First-principles data

| formula | system | method | remark | ΔEB(O 1s, initial state) with respect to the pristine-film O average [eV] | initial-state O 1s core-level shift (CLS) from the same atom's binding energy in the pristine structure [eV] |
|---|---|---|---|---|---|
| InGaZnO4 with an amorphous structure | O atom (bonded to 3 In and 1 Ga; 3.51 Å from the defect) at interstitial H (charge +1; as a hydroxyl; nearest metals Ga at 2.5 Å, Zn at 2.6 Å, Zn at 2.7 Å, In at 2.7 Å and Zn at 3.1 Å) | r²SCAN | not checked against measurements; a learned potential made the glass; without the cell's charged background, about 0.2 eV higher per unit of positive charge; with the core hole its sign may differ | -0.15 | 0.03 |